TlCdFBr2 [P21/m, #11] / r2SCAN+rVV10 / minimum optical phonon frequency ω_min at the Γ point (imaginary modes negative): 36.06 cm⁻¹
NbCoGa2 [P4/mmm], -3% uniaxial strain along [100], other dimensions held / DFT (PBEsol) / minimum optical phonon frequency ω_min at the Γ point (imaginary modes negative): 129.6 cm⁻¹
AgGa2S3I [Cm, #8] / r2SCAN meta-GGA / minimum optical phonon frequency ω_min at the Γ point (imaginary modes negative): 26.90 cm⁻¹
ZnAl3 [Cmmm, #65] / DFT (PBEsol) / minimum optical phonon frequency ω_min at the Γ point (imaginary modes negative): 88.59 cm⁻¹ / electron-phonon coupling parameter: 0.457 / average distance an electron travels between collisions at 300 K: 16.08 nm
Zr6GaSb [Pm-3, #200] / DFT (PBEsol) / minimum optical phonon frequency ω_min at the Γ point (imaginary modes negative): 92.07 cm⁻¹
Sb4Al4P3As5 [Cm, #8] / r2SCAN meta-GGA / minimum optical phonon frequency ω_min at the Γ point (imaginary modes negative): 24.48 cm⁻¹
clausthalite (PbSe), biaxially strained by +0.5% in the (110) plane / rev-vdW-DF2 / minimum optical phonon frequency ω_min at the Γ point (imaginary modes negative): 40.38 cm⁻¹
SrCaAu2Ga2 [P-3m1, #164], ε_[1-100] = -1.5%, uniaxial / r2SCAN meta-GGA / minimum optical phonon frequency ω_min at the Γ point (imaginary modes negative): 59.05 cm⁻¹
EuC2 [I4/mmm, #139], biaxially strained by +3% in the (001) plane / PET-OMat-S (machine-learned potential) / minimum optical phonon frequency ω_min at the Γ point (imaginary modes negative): 191.2 cm⁻¹
Hf2Co [I4/mcm, #140] / BEEF-vdW / minimum optical phonon frequency ω_min at the Γ point (imaginary modes negative): 74.65 cm⁻¹
RbAg3Te2 [P-3m1, #164], +1.6% biaxial strain in (0001), no Poisson relaxation / r2SCAN+D4 / minimum optical phonon frequency ω_min at the Γ point (imaginary modes negative): 37.11 cm⁻¹ / ⟨ε∞⟩: 5.119 / static refractive index n(0) averaged over directions: 2.263 / optical anisotropy Δn (ne − no): -0.132
Au3Ag2 [I4/mmm, #139] / EAM (force field) / minimum optical phonon frequency ω_min at the Γ point (imaginary modes negative): 46.81 cm⁻¹